{"formula": "HfO2", "sg": "Pca21", "case": "Mg on Hf's site next to Si on Hf's site, charge -1, spin 1/2, about C1 symmetry, nucleus: Hf with 7 O at 2.05 to 2.32 Å, 3.45 Å from the atom with the most spin", "xc": "r²SCAN on HSE06 geometries", "remark": "this charge is never the stable one; the electron may be partly the host's own; the isotropic part lacks core polarization", "A_iso(¹⁷⁷Hf) [MHz]": -6.64, "dipolar ¹⁷⁷Hf hyperfine coupling constant T (A∥ = a_iso + 2T) [MHz]": 0.15}